DFT results

crystal & symmetry & system & functional & remark & result \\
\hline
wurtzite SiC & - & under biaxial strain of +1.5% in the (11$\bar{2}$0) plane, other dimensions fixed & r2SCAN+rVV10 & - & strain energy E$_s$ 8.530 meV/atom; mean in-plane stress σ$_∥$ (positive = tensile) 8.615 GPa \\
HfTi$_2$S$_6$ & P$\bar{3}$1m, no. 162 & -1% isotropic strain within the (0001) plane & PET-MAD-S 1.6+D3(BJ) (machine-learned potential) & - & strain energy E$_s$ 2.137 meV/atom; mean in-plane stress σ$_∥$ (positive = tensile) -1.728 GPa \\
Cs$_2$NaIrCl$_6$ & Fm$\bar{3}$m, no. 225 & uniaxial [110] strain of +1.6% & r2SCAN+D3(BJ) & - & strain energy E$_s$ 0.785 meV/atom; uniaxial stress (tension positive) 0.577 GPa \\
In3AlP2As2 & P3m1 & -3% uniaxial strain along [1-100] & GFN1-xTB (tight binding) & - & strain energy E$_s$ 4.010 meV/atom; uniaxial stress (tension positive) -1.659 GPa \\
KGdTe$_2$ & R$\bar{3}$m, no. 166 & uniaxial [0001] strain of -0.8% & PET-OMat-S (machine-learned potential) & - & strain energy E$_s$ 0.244 meV/atom; uniaxial stress (tension positive) -0.255 GPa \\
Cd$_2$MgSeSTe & No. 8 & +2% biaxial strain in the (001) plane & DFT-PBEsol & - & strain energy E$_s$ 3.817 meV/atom; mean in-plane stress σ$_∥$ (positive = tensile) 1.071 GPa \\
ordered AlP$_{0.75}$As$_{0.25}$ & P$\bar{4}$m2, no. 115 & uniaxial [100] strain of +1.6% & GFN1-xTB (tight binding) & - & strain energy E$_s$ 1.581 meV/atom; uniaxial stress (tension positive) 1.447 GPa \\
zinc-blende Si$_{0.5}$Ge$_{0.5}$ & - & +1.2% shear deformation between [001] and [110] & DFT-r2SCAN & - & strain energy E$_s$ 0.754 meV/atom; shear stress 0.935 GPa \\
CoSi & Pnma, no. 62 & +2.4% isotropic strain within the (001) plane & MACE-MPA-0 (machine-learned potential) & - & strain energy E$_s$ 11.96 meV/atom; mean in-plane stress σ$_∥$ (positive = tensile) 6.711 GPa \\
MgBeGe$_2$P$_4$ & I$\bar{4}$, no. 82 & +2% isotropic strain within the (110) plane & PET-OMAD-S (machine-learned potential) & - & strain energy E$_s$ 7.387 meV/atom; mean in-plane stress σ$_∥$ (positive = tensile) 2.957 GPa \\
TiNBr & R$\bar{3}$m, no. 166 & uniaxial [11$\bar{2}$0] strain of -2% & optB88-vdW & - & strain energy E$_s$ 2.803 meV/atom; uniaxial stress (tension positive) -2.787 GPa \\
ordered In$_{0.5}$Al$_{0.5}$P & I$\bar{4}$2d, no. 122 & under biaxial strain of +3% in the (001) plane, other dimensions fixed & MS-PBEl & - & strain energy E$_s$ 19.59 meV/atom; mean in-plane stress σ$_∥$ (positive = tensile) 4.458 GPa \\
BeTe & F-43m & +0.75% shear strain between [110] and [001] & MACE-MPA-0+D3(BJ) (machine-learned potential) & - & strain energy E$_s$ 0.211 meV/atom; shear stress 0.401 GPa \\
AcSCl & F$\bar{4}$3m, no. 216 & under biaxial strain of +1% in the (111) plane, other dimensions fixed & BEEF-vdW & - & strain energy E$_s$ 1.920 meV/atom; mean in-plane stress σ$_∥$ (positive = tensile) 1.123 GPa \\
RbKLi2Se2 & P4mm & -1.5% biaxial strain in the (110) plane & DFT-PBEsol & - & strain energy E$_s$ 2.220 meV/atom; mean in-plane stress σ$_∥$ (positive = tensile) -0.911 GPa \\
In3Al2P5 & I-4m2 & +2% biaxial strain in the (001) plane & rVV10 & - & strain energy E$_s$ 5.604 meV/atom; mean in-plane stress σ$_∥$ (positive = tensile) 1.824 GPa \\
ordered In$_{0.5}$Ga$_{0.25}$Al$_{0.25}$Sb$_{0.75}$As$_{0.25}$ & P1, no. 1 & -1% isotropic strain within the (001) plane & DFT-PBEsol & - & strain energy E$_s$ 1.406 meV/atom; mean in-plane stress σ$_∥$ (positive = tensile) -0.764 GPa \\
K$_2$Li$_2$ThO$_4$ & C2/m, no. 12 & -1.5% isotropic strain within the (001) plane & PET-MAD-S 1.6 (machine-learned potential) & - & strain energy E$_s$ 2.399 meV/atom; mean in-plane stress σ$_∥$ (positive = tensile) -1.655 GPa \\
HfPtPdCu & I-4m2 & +2.4% biaxial strain in the (001) plane & r2SCAN+SOC & doubtful & strain energy E$_s$ 12.22 meV/atom \\
HgBe$_3$S$_2$Se$_2$ & Pmm2, no. 25 & +0.8% isotropic strain within the (001) plane & DFT (LDA) & - & strain energy E$_s$ 0.756 meV/atom; mean in-plane stress σ$_∥$ (positive = tensile) 0.910 GPa \\
WCoPt & Imm2, no. 44 & uniaxial [010] strain of +1% & PET-OMat-S (machine-learned potential) & - & strain energy E$_s$ 0.572 meV/atom; uniaxial stress (tension positive) 1.423 GPa \\
Li$_7$TaO$_6$ & R3, no. 146 & uniaxial [0001] strain of +2.4% & PET-MAD-S 1.6+D3(BJ) (machine-learned potential) & - & strain energy E$_s$ 2.487 meV/atom; uniaxial stress (tension positive) 3.727 GPa \\
Rb$_2$NaInI$_4$ & P2/m, no. 10 & under biaxial strain of +1.5% in the (100) plane, other dimensions fixed & PET-OMAD-S+D3(BJ) (machine-learned potential) & - & strain energy E$_s$ 2.078 meV/atom; mean in-plane stress σ$_∥$ (positive = tensile) 0.533 GPa \\
In$_7$PAs$_6$ & R3m, no. 160 & uniaxial [11$\bar{2}$0] strain of -2% & DFT-PBEsol & - & strain energy E$_s$ 2.636 meV/atom; uniaxial stress (tension positive) -1.521 GPa \\